DFT results

Task: estimate the r2SCAN result for TiNbZn4 in F-43m.
Answer: a 7.073 Å, mass density 7.553 g/cm^3 and avg. NN distance r_NN 2.644 Å

Q: What does r2SCAN give for orthorhombic Co1 Ir1 Rh1 V1 in Pmmm, no. 47 (at 2 GPa)?
A: The a is 3.596 Å, the lattice parameter b is 3.728 Å, the c lattice constant is 3.752 Å, the mass density is 13.37 g/cm^3, the avg. NN distance r_NN is 2.590 Å and the distance from cobalt to the closest atom in its first coordination shell is 2.590 Å.

Q: What does r2SCAN+D3(BJ) give for PdNb2S6 in C2/m (+1% uniaxial strain along [010])?
A: The a is 11.78 Å, the lattice parameter b is 3.309 Å, the c lattice constant is 9.924 Å, the mass density is 4.612 g/cm^3, the avg. NN distance r_NN is 2.401 Å and the distance from palladium to the closest atom in its first coordination shell is 2.326 Å.

Q: What does r2SCAN+rVV10 give for trigonal Mo3 Se3 Te5 V1 in P3m1, no. 156 (at 1.5 GPa)?
A: The a is 3.448 Å, the c lattice constant is 26.80 Å, the mass density is 7.303 g/cm^3, the avg. NN distance r_NN is 2.616 Å, the distance from selenium to the closest atom in its first coordination shell is 2.483 Å and the largest Se–ligand distance in the first coordination shell is 2.550 Å.